First-principles data

Calculations on an In atom (bonded to 5 O; 2.78 Å from the defect) at interstitial H (charge -1; as a hydroxyl; nearest metals Zn at 2.3 Å, In at 2.6 Å, In at 2.7 Å, In at 2.8 Å and Ga at 2.9 Å) in amorphous InGaZnO4 of low density (4.75 g/cm³) with LAK on r2SCAN geometries (remark: such values missed their lab check, which had only other elements; a learned potential made the glass; metals trap two of the electrons, and in HSE06 such forms are almost never as stable as charge +1; includes a lasting rearrangement of the glass; the sign means little, as η is near 1) yield an indium-115 quadrupolar coupling C_Q of -82 MHz.